With r²SCAN, we obtain for ordered Ba0.5Ca0.5Mo2O4 [Amm2] (under uniaxial strain of +2.4% in the [001] direction) a calculated band gap of 0.00 eV.